DFT results

Crystal	Symmetry	Theory	Calculated band gap [eV]
BeP2O6 (beryllium metaphosphate)	Fdd2, orthorhombic	DD-r²SCANH	11.20